First-principles data

Ba8Bi5Te [I-4], substitutional Mn on the Bi site (site 2 of 2), 1 in 10 by HSE12 → total spin magnetic moment of the cell 6 μ_B, maximum site-projected spin moment 5.306 μ_B
4M-yttrium fluoroselenide, substitutional P on the Se site (site 4 of 4), 1 in 16 by DFT (PBEsol) (remark: doubtful) → total spin magnetic moment of the cell 0.333 μ_B, maximum site-projected spin moment 0.147 μ_B
LiLa2FeO6 [R-3], substitutional Pd on the Fe site, 1 in 4 by AM05 (remark: not the ground state) → total spin magnetic moment of the cell 10 μ_B, maximum site-projected spin moment 2.253 μ_B
RbNbAsO5Cl [P4/nmm], neutral vacant Rb site, 36-atom cell by r2SCAN+rVV10 → total spin magnetic moment of the cell 1 μ_B, maximum site-projected spin moment 0.198 μ_B
Ba2SrCaTe4 [P2/m], As substituting for Te (next to 3 Ba, 2 Ca and 1 Sr), 12.5% As by DFT (r2SCAN) → total spin magnetic moment of the cell 1 μ_B, maximum site-projected spin moment 0.607 μ_B
bromellite (beryllium oxide), substitutional Si on the O site, 1 in 24 by LAK → total spin magnetic moment of the cell 2 μ_B, maximum site-projected spin moment 0.555 μ_B
Ga2Ge2O7 [P21/c], substitutional Cr on the Ge site, 1 in 8 by DFT (PBEsol) → total spin magnetic moment of the cell 2 μ_B
barium tungstate [C2/c], substitutional Ir on the W site, 1 in 4 by r2SCAN+rVV10 → total spin magnetic moment of the cell 1 μ_B, maximum site-projected spin moment 0.384 μ_B
In2S2Se, substitutional Sb on the Se site in a sheet, 25% Sb by DFT (r2SCAN) (remark: doubtful: the moment doesn't fit the electron count, so bands are partly filled on this k-mesh) → total spin magnetic moment of the cell 0.778 μ_B, maximum site-projected spin moment 0.273 μ_B
Cr5Ir [P4/mmm], neutral vacant Cr site (13-fold site), 24-atom cell by DFT (PBEsol) (remark: doubtful) → total spin magnetic moment of the cell 1.699 μ_B
magnesium metasilicate post-perovskite, substitutional Mn on the Si site, 1 in 6 by TASK → total spin magnetic moment of the cell 3.003 μ_B, maximum site-projected spin moment 3.021 μ_B
Na2TaBiO6 [R3], substitutional Ge on the Bi site, 1 in 4 by DFT (PBEsol) (remark: doubtful) → total spin magnetic moment of the cell 0.333 μ_B, maximum site-projected spin moment 0.034 μ_B
cubic CaSiO3 perovskite [Pm-3m], Ir substituting for Ca, 1 in 7 by TASK → total spin magnetic moment of the cell 2.998 μ_B, maximum site-projected spin moment 2.573 μ_B
CsNaPb2Br6 [R3], neutral native Na interstitial, 30-atom cell by DFT (PBEsol) (remark: doubtful: the moment doesn't fit the electron count, so bands are partly filled on this k-mesh) → total spin magnetic moment of the cell 0.565 μ_B, maximum site-projected spin moment 0.064 μ_B
GaAl5N6 [Amm2], neutral vacant Al site (site 3 of 5), 48-atom cell by MS-PBEl (remark: doubtful: the moment doesn't fit the electron count, so bands are partly filled on this k-mesh) → total spin magnetic moment of the cell 2.781 μ_B, maximum site-projected spin moment 0.342 μ_B
calcium tungstate [I41/a], substitutional Y on the Ca site, 12.5% Y by DFT (PBEsol) → total spin magnetic moment of the cell 1 μ_B, maximum site-projected spin moment 0.119 μ_B